Calculated properties

CrAl [Pnma], (010) surface, 4.1 Å film; r2SCAN meta-GGA (remark: doubtful: it includes the strain energy of another functional's geometry); surface energy 2.0 J/m²
Hf3Fe2Cu [P4/mmm]; GGA-PBEsol; density of states within about 0.4 eV of the Fermi level 0.705 states/eV per atom
AgCuSb [I4/mmm], (100) surface, 6.3 Å film; GGA-PBEsol; density of states within about 0.2 eV of the Fermi level 0.424 states/eV per atom
Cd4Zn4SeO7 [Cm], two dopants in close proximity; r2SCAN meta-GGA; interaction energy of the pair (negative for attraction) -0.837 eV